Simulation summary

[HSE06-D3(BJ)//r2SCAN+rVV10 with a ωB97M-V cluster correction] bare α-quartz SiO2(0001), closed by siloxane bridges, reaction AlMe3 → AlMe2* + Me* (dissociative adsorption), 1.44 nm² cell (remark: r2SCAN+rVV10 missed its lab check on barriers; may be largely strain): ΔE‡ relative to the adsorbed reactants = 2.15 eV, ETS relative to the separated reactants = 1.50 eV, overall activation energy (maximum energy increase from any state to any later state) = 2.15 eV
[rev-vdW-DF2//r2SCAN+rVV10] Ge(110), with one H on each top Ge atom, etch step (*Ge)(*GeH)Ge(OH)2 + H2O(g) + H2O(g) → (*Ge)Ge(OH)3 + *GeH2 + H2O(g) (H2O breaking the Ge-Ge chain bond, with a second H2O as the proton's relay; once the site has reacted with 1 H2O), 1.36 nm² cell (remark: r2SCAN+rVV10 missed its lab check on barriers; a higher saddle may lie on the way; the saddle covers only a later part of the step): reaction barrier measured from the adsorbed initial state = 1.74 eV, barrier height relative to the separated reactants = 0.79 eV
[rev-vdW-DF2//r2SCAN+rVV10] Si(110) with a full layer of H, one on each top Si atom, etch step OH(g) → OH (on the site's own Si and its neighbour Si), with the surface's Si-Si parted (the first reaction of OH• near the Si-Si back bond of (*Si)(*SiH)2Si(OH)), 1.25 nm² supercell (remark: r2SCAN+rVV10 missed its lab check on barriers; a barrierless path may exist; a lower path may exist; another bond may react more easily; semilocal DFT tends to lower or remove radicals' barriers): barrier height measured from the initial state of the reaction path = 0.15 eV, TS energy relative to separated reactants = -2.04 eV, Ea,rev = 0.14 eV